Simulation summary

Crystal & Symmetry & Theory & Remark & Result \\
\hline
Au5 Rb1 Sn4(0001) & P-3m1 & PBE & - & surface energy 0.30 J/m2 \\
orthorhombic GeS & Pnma & r2SCAN+D4 & - & calculated excess of a free layer's least direct gap over its band gap 0.00 eV; depth of a free layer's highest filled level below the vacuum's 5.32 eV; step in the vacuum level across a free layer 0.00 eV; calculated excess of a free layer's band gap over the crystal's 0.68 eV; net moment of a free layer 0 μB per nm² \\
Li1 Mg3 & Fm-3m & r2SCAN & - & formation energy -0.03 eV/atom \\
MoS2 (dopant: As, doping density: 10^18.35/cm³, growth: 675 °C at anion share 1) & - & VASP (PBEsol with hybrid band edges) & in holes, at the solubility limit & log10 of the doping limit per cm³ 12.59 \\
B4 Dy1 Ni1 & Pbam & r2SCAN & - & volume 9.6 Å³/atom \\
O3 Rb2 Sn2 & Cmcm & r2SCAN & - & density 4.65 g/cm³; energy above competing phases -62 meV/atom; cohesive energy 3.93 eV/atom \\
4H-SiC, doped with 10^19 cm⁻³ Al, grown at 2200 °C with anion share 1 & - & our DFT code (r2SCAN) & - & log10 of the holes per cm³ 18.25; acceptor level 0.160 eV; log10 of the solubility per cm³ 20.65; supersaturation -1.45 eV \\
Ge3 Nb3 Ti2 & P3 & r2SCAN & the magnetic order is undecided & largest atomic moment 0.36 μB; magnetisation 0.00 T; size of the spin polarisation at Fermi level 0.0 %; lead of parallel spins over the best other order -2 meV per magnetic atom \\